amorphous InGaZnO4 network, reaction Ga-O + H2 → Ga-H + H-O of one molecule with one Ga-O bond, at one 1.89 Å bond picked for a low transition state, with the attacked Ga bonded to 5 O, and the leaving O to 2 Ga and 1 Zn at angles of 96° and 149° to the bond, in the product | r2SCAN+rVV10 (remark: a learned potential made the glass; other bonds change too; reducing the cations instead may be far more favourable; the attacked bond doesn't fully break) | r(Ga_attacked–O_leaving): 2.11 angstrom | separation between the Ga under attack and the incoming molecule's attacking H: 1.90 angstrom | distance of the transferred hydrogen from the incoming molecule's attacking hydrogen: 3.29 angstrom | distance between the leaving O and the transferred H: 1.01 angstrom